Calculations on rhombohedral SnGeO3 (R-3) with a calculation of effective masses (r2SCAN on HSE06's structure, without spin-orbit coupling) yield an energy separation between the VBM and the opposite-spin valence band edge of 0.00 eV. Calculations on tetragonal Dy2O2Te (I4/mmm) with r2SCAN yield a crystallographic density D_x of 8.44 g/cm3 and a formation energy ΔE_cp relative to the most competing phases of -125 meV/atom.